Crystal, Symmetry, System, Method, Remark, Volume [Å³ per atom]
monoclinic PtTiS4, "P2/m, #10", -, PET-MAD-S 1.6+D3(BJ) (machine-learned potential), -, 19.0
VGa3, Pm-3n, at 20 GPa, DFT-PBEsol, not the ground state; doubtful, 13.4